HISS predicts that a (001) film of GaHg2CsSe4 (roughly 9 angstroms thick, using the ordered phase's crystallographic axes, outermost mercury atoms replaced by zinc) has an ionization energy of 6.62 eV.
r2SCAN predicts that VSiO3(001) in C2/c (film 7.4 angstroms in thickness) (remark: not the ground state) has an ionization energy of 4.09 eV.
LDA predicts that LaCO(010) in C2/m (film 7.9 angstroms in thickness) has an ionization energy of 4.82 eV.
HSE06 predicts that BiMnS2Cl(010) in Pnma (film 5.7 angstroms in thickness) (remark: not the ground state) has an ionization energy of 5.64 eV.
r2SCAN predicts that PtBa2As2(010) in C2/m (film 4.3 angstroms in thickness) has an ionization energy of 2.55 eV.
PBEsol gives rhombohedral GaF3(10-10) (film 5.8 angstroms in thickness) an ionization energy of 9.83 eV.
r²SCAN+SOC predicts that Au2Sr2PAs(11-20) in P-6m2 (film 6.6 angstroms in thickness) has an ionization energy of 3.94 eV.
PBEsol predicts that the (001) surface of Li3Ba2TaN4 in C2/c (9.6 Å film) has an ionization energy of 2.48 eV.
BLYP predicts that ZnCaPH(11-20) in P6_3mc (film 7.9 angstroms in thickness) has an ionization energy of 3.79 eV.
HSE06 predicts that Al5PAsSb3(010) in Imm2 (film 6.3 angstroms in thickness) has an ionization energy of 5.23 eV.
HSE06 predicts that PtLaAs(110) in I4_1md (film 7.4 angstroms in thickness) has an ionization energy of 3.76 eV.
r²SCAN+SOC predicts that BiCuBa(110) in I4_1md (film 8.3 angstroms in thickness) has an ionization energy of 3.32 eV.